Simulation summary

HSE06 on r2SCAN+rVV10 geometries run on wurtzite GaN with Sc on 33.3% of the cation sites, with the dopants filling whole columns along c, stress-free, Ga32Sc16N48 cell, uniform polarization reversal through the layered hexagonal structure finished: theoretical band-gap energy (at the transition state) = 2.66 eV
HSE06 on r2SCAN+rVV10 geometries run on polar orthorhombic (Pca21) HfO2 with Y on 6.25% of the cation sites, Ti on 3.12% of the cation sites and compensating vacancies on 1.56% of the O sites, stress-free, one quasi-random Hf29Y2TiO63 cell (remark: not checked against measurements) finished: theoretical band-gap energy (counting any defect levels) = 4.32 eV
HSE06 on r2SCAN+rVV10 geometries run on wurtzite GaN with Ca on 4.17% of the cation sites and Ti on 4.17% of the cation sites, stress-free, one quasi-random Ga44Ca2Ti2N48 cell, uniform polarization reversal through the layered hexagonal structure finished: theoretical band-gap energy (at the transition state) = 2.72 eV
DFT (r2SCAN) run on zinc-blende-type GaN alloyed with Li and Nb at cation fractions of 12.5% and 12.5%, respectively, fully relaxed, single Ga36Li6Nb6N48 SQS (remark: the same calculation in HSE06 missed its lab check) finished: theoretical band-gap energy (counting any defect levels) = 1.04 eV
HSE06 on r2SCAN+rVV10 geometries run on antipolar orthorhombic (Pbca) Hf0.5Zr0.5O2 with Sc on 3.12% of the cation sites and Ta on 3.12% of the cation sites, stress-free, one quasi-random Hf15Zr15ScTaO64 cell (remark: not checked against measurements) finished: theoretical band-gap energy (counting any defect levels) = 5.35 eV
DFT-PBEsol run on Pbca ZrO2 with 6.25% Sn cation-site substitution and 3.12% uncompensated O-site vacancies, fully relaxed, single Zr30Sn2O62 SQS (remark: not checked against measurements) finished: theoretical band-gap energy (counting any defect levels) = 2.43 eV
DFT (LDA) run on bilayer of MoSSe (Se-Mo-S from the bottom) on MoSSe (S-Mo-Se from the bottom) in AbA CbC stacking, stacking sequence read from the bottom up, capital letters denote anions (remark: not checked against measurements) finished: theoretical band-gap energy = 1.38 eV
DFT (LDA) run on ZrO2 (polar orthorhombic, No. 29) doped with Lu and Nb on 12.5% and 12.5% of the cation sites respectively, fully relaxed, single Zr24Lu4Nb4O64 SQS (remark: not checked against measurements) finished: theoretical band-gap energy (counting any defect levels) = 3.00 eV